Computed values

Task: estimate the MGGAC result for cubic hafnium(IV) nitride.
Answer: mean electron mass 0.40 electron masses

Task: estimate the WC result for Na2LiSbS4 (I-4) (remark: doubtful).
Answer: mean electron mass 0.92 electron masses

Task: estimate the WC result for Bi2S2Se (Immm) (remark: doubtful).
Answer: mean electron mass 0.16 electron masses

Q: What does r²SCAN give for LiCd2GaSe3S (Cc)?
A: The mean electron mass is 0.19 electron masses.